Simulation summary

V2AgO6 in P-1, species: CO, start: crystal by r2SCAN+U → CO mass uptake (step 1) 4.1 %